Relaxed structures from a DFT study of these cases, among others:
- the reaction CdBr* + F* + HBr(g) → CdBr2* + HF(g) at a top Cd atom (originally bonded to 7 F) on CdF2(111)
- the reaction CdBr2* → Cd vacancy + CdBr2(g) at a top Cd atom (originally bonded to 7 F) on CdF2(111)
- the reaction Cd* + 2 F* → Cd vacancy + CdF2(g) at a top Cd atom (originally bonded to 7 F) on CdF2(111)
- the reaction Cd* + 2 F* + 2 HBr(g) → Cd vacancy + CdBr2(g) + 2 HF(g) at a top Cd atom (originally bonded to 7 F) on CdF2(111)
- the etch reaction CdF2(s) + 2 HBr(g) → CdBr2(g) + 2 HF(g) of bulk CdF2 (Fm-3m)
- the reaction CdBr* + F* + SiBr4(g) → CdBr2* + SiFBr3(g) at a top Cd atom (originally bonded to 7 F) on CdF2(111)
- the reaction Cd* + 2 F* + 2 SiBr4(g) → Cd vacancy + CdBr2(g) + 2 SiFBr3(g) at a top Cd atom (originally bonded to 7 F) on CdF2(111)
- a top Cd atom (originally bonded to 7 F) carrying 1 Br (the surface has 1 F fewer) on CdF2(111)

They can include metastable forms and reference structures, such as a clean host or a free molecule. Learned potentials proposed many of the starting structures, and made any amorphous part.

A slab (2 Br, 36 Cd and 70 F atoms), relaxed in r2SCAN+rVV10 with the first 24 atoms held:
108
Lattice="13.1402 0 0 6.5701 11.3798 0 0 0 27.5" pbc="T T F"
F 0 -0.001 6.001
F 6.57 0 6.001
F 3.285 1.897 6.001
F 9.856 1.896 6
F 6.569 3.794 6.001
F 13.14 3.795 6.001
F 3.284 5.689 6.001
F 9.854 5.689 6.001
F 6.571 7.588 6.001
F 13.14 7.586 6.001
F 9.855 9.484 6
F 16.425 9.484 6.001
Cd 2.191 0 6.79
Cd 8.761 0 6.79
Cd 5.476 1.897 6.79
Cd 12.045 1.897 6.79
Cd 2.19 3.793 6.79
Cd 8.761 3.793 6.791
Cd 5.476 5.689 6.791
Cd 12.046 5.69 6.79
Cd 8.76 7.586 6.79
Cd 15.331 7.586 6.79
Cd 5.476 9.483 6.79
Cd 12.046 9.483 6.789
F 4.383 -0.001 7.564
F 10.951 0 7.562
F 7.667 1.895 7.563
F 14.237 1.902 7.568
F 4.376 3.801 7.577
F 10.945 3.794 7.563
F 7.658 5.688 7.569
F 14.238 5.683 7.571
F 4.385 7.582 7.57
F 10.949 7.585 7.561
F 7.67 9.488 7.565
F 14.237 9.479 7.56
F 2.196 0.02 9.115
F 5.471 1.907 9.112
F 12.047 1.901 9.11
F 2.195 3.794 9.135
F 8.741 3.796 9.117
F 5.473 5.685 9.136
F 12.042 5.686 9.112
F 8.754 7.582 9.11
F 15.336 7.577 9.112
F 5.48 9.484 9.111
F 12.053 9.474 9.11
F 15.335 11.37 9.111
Cd 4.386 0.001 9.882
Cd 10.953 0 9.881
Cd 7.661 1.892 9.883
Cd 14.239 1.907 9.903
Cd 4.376 3.799 9.927
Cd 10.94 3.792 9.88
Cd 7.654 5.691 9.905
Cd 14.235 5.682 9.901
Cd 4.386 7.585 9.902
Cd 10.949 7.584 9.88
Cd 7.672 9.492 9.881
Cd 14.24 9.474 9.882
F 6.57 0 10.649
F 9.855 9.488 10.645
F 13.145 0.011 10.664
F 3.308 1.897 10.701
F 9.85 1.9 10.65
F 6.558 3.776 10.705
F 13.122 3.796 10.681
F 9.845 5.688 10.664
F 16.418 5.704 10.704
F 6.574 7.605 10.681
F 13.151 7.569 10.666
F 16.434 9.466 10.666
F 10.942 0 12.182
F 1.11 1.919 12.217
F 7.679 1.867 12.207
F 10.925 3.791 12.202
F 7.637 5.695 12.218
F 14.23 5.657 12.242
F 4.411 7.576 12.246
F 10.954 7.597 12.18
F 7.682 9.507 12.2
F 14.232 9.488 12.187
F 10.965 11.35 12.206
F 4.354 3.833 12.278
Cd 13.148 0.028 12.986
Cd 3.326 1.829 13.021
Cd 9.849 1.874 12.988
Cd 6.606 3.723 13.023
Cd 13.037 3.789 13.015
Cd 9.826 5.698 12.986
Cd 16.384 5.762 13.042
Cd 13.124 7.585 12.988
Cd 6.628 7.677 13.014
Cd 9.878 9.479 12.987
Cd 16.434 9.496 12.989
Cd 13.16 11.345 12.99
F 5.512 1.831 13.773
F 12.002 1.863 13.77
F 8.788 3.77 13.768
F 11.986 5.725 13.762
F 8.813 7.612 13.771
F 15.292 7.653 13.769
F 12.06 9.469 13.786
F 18.621 9.552 13.767
F 8.768 11.343 13.77
F 15.339 11.363 13.786
Br 15.248 3.737 14.63
Br 5.567 5.732 14.629

A molecule (2 Br and 1 Cd atoms), relaxed in r2SCAN+rVV10:
3
pbc="F F F"
Cd 0 0 0
Br 1.242 2.042 0.087
Br -1.242 -2.042 -0.087
